Calculated properties

ordered Zn0.375Hg0.625Se0.5Te0.5 in Cm by DFT-r2SCAN => energy of mixing from Zn2SeTe and Hg2SeTe in the P3m1 structure 15.10 meV/atom